Computed values

Ni$_{5}$Nb$_{3}$Sb$_{5}$ (Imm2, no. 44); DFT (PBE); net moment: 0.00 μB/atom
KNa2Zn3Sb3 (Cm); HSEsol; net moment: 0.00 μB/atom
Y2IrGe6 (Amm2); DFT (r2SCAN); net moment: 0.00 μB/atom
SnFeAg$_{2}$Se$_{4}$ (Pmn2$_{1}$, no. 31); r2SCAN+rVV10; net moment: 0.00 μB/atom
Zn$_{2}$RaLi$_{2}$O$_{4}$ (C2/m, no. 12); DFT (r2SCAN); net moment: 0.00 μB/atom
BaNa$_{4}$O$_{3}$ (Imm2, no. 44); DFT (r2SCAN); net moment: 0.00 μB/atom
TiNa$_{2}$Sb$_{2}$O$_{8}$ (C2/m, no. 12); r2SCAN+rVV10; net moment: 0.00 μB/atom
Mn2CrO6 (P42/mnm); r2SCAN+U; net moment: 0.00 μB/atom
Bi$_{4}$Te$_{3}$S$_{3}$ (Pm, no. 6); DFT (PBE); net moment: 0.00 μB/atom
OsNaRb$_{2}$O$_{6}$ (P4mm, no. 99); DFT (r2SCAN) (remark: the magnetic order is undecided); net moment: 0.10 μB/atom
Sn$_{11}$Pd$_{4}$Li$_{3}$ (Amm2, no. 38); DFT (r2SCAN); net moment: 0.00 μB/atom
Ta$_{2}$LiC$_{3}$ (C2/m, no. 12); DFT (r2SCAN); net moment: 0.00 μB/atom
ZrCu$_{3}$LiS$_{4}$ (P$\bar{4}$3m, no. 215); DFT (PBE); net moment: 0.00 μB/atom
NiCa$_{2}$SbO$_{6}$ (P$\bar{1}$, no. 2); r2SCAN+U (remark: the magnetic order is undecided); net moment: 0.10 μB/atom
U2Si (C2/m); DFT (PBE); net moment: 0.00 μB/atom
β-triberyllium dinitride; DFT (PBE); net moment: 0.00 μB/atom
Cu(NH3)2Br (C2/c); r2SCAN+rVV10; net moment: 0.00 μB/atom
RbBiSnSe3 (R3m); r2SCAN+rVV10; net moment: 0.00 μB/atom
Be$_{11}$Cu$_{6}$Y$_{2}$ (R$\bar{3}$m, no. 166); DFT (PBE); net moment: 0.00 μB/atom
NaAuO2 (Cmcm); DFT (r2SCAN); net moment: 0.00 μB/atom
Cr$_{2}$AlKO$_{8}$ (C2/m, no. 12); DFT (r2SCAN); net moment: 0.00 μB/atom
NaK$_{4}$Te$_{3}$ (I4/m, no. 87); r2SCAN+rVV10; net moment: 0.00 μB/atom
Ta$_{5}$C$_{4}$ (P$\bar{3}$m1, no. 164); DFT (PBE); net moment: 0.00 μB/atom
lutetium oxide hydroxide (Pmn2$_{1}$, no. 31); r2SCAN+rVV10; net moment: 0.00 μB/atom
CuLuPbS$_{3}$ (R3m, no. 160); r2SCAN+rVV10; net moment: 0.00 μB/atom
TiCr$_{3}$La$_{3}$BaO$_{12}$ (Pmmm, no. 47); r2SCAN+U; net moment: 0.00 μB/atom
AlGa$_{4}$FeSc (P4/mmm, no. 123); DFT (r2SCAN); net moment: 0.00 μB/atom
Os$_{2}$UY$_{2}$ (P4/mbm, no. 127); DFT (r2SCAN); net moment: 0.00 μB/atom
MnRb$_{2}$F$_{5}$ (P4/mmm, no. 123); r2SCAN+U+rVV10; net moment: 0.00 μB/atom
GaMnSr$_{2}$O$_{5}$ (P1, no. 1); DFT (r2SCAN); net moment: 0.00 μB/atom
MnPoF$_{6}$ (Fm$\bar{3}$m, no. 225); PBE+U; net moment: 0.00 μB/atom
CH$_{4}$O$_{2}$Se (P$\bar{1}$, no. 2); PBE+D3; net moment: 0.00 μB/atom